Simulation summary

r2SCAN+rVV10 predicts that C15H13FN2S [P-1, no. 2] has an effective mass of holes at 15° to the a-axis of 1.9 m₀, an effective mass of holes in a direction inclined at 18° to [101] of 3.1 m₀ and an effective mass of holes at 7° to the ac-plane normal of 18 m₀.